boron nitride [No. 216], under uniaxial tension along [100], all other stress components relaxed by r2SCAN → distance between the B-N neighbours that the load stretches most (at 0% tensile strain) 1.563 Å, distance between the B-N neighbours that the load stretches most (at 1% tensile strain) 1.567 Å, distance between the B-N neighbours that the load stretches most (at 2.5% tensile strain) 1.572 Å, distance between the B-N neighbours that the load stretches most (at 5% tensile strain) 1.582 Å, distance between the B-N neighbours that the load stretches most (at 7.5% tensile strain) 1.594 Å, distance between the B-N neighbours that the load stretches most (at 10% tensile strain) 1.606 Å